{"compound": "Ca2CdO3", "space_group": "P-3m1", "method": "hybrid DFT (HSE06)", "calculated E_g (direct) [eV]": 4.132}
{"compound": "trigonal AuAgF6", "space_group": "P312, no. 149", "method": "DFT (LDA)", "bulk modulus K [GPa]": 58}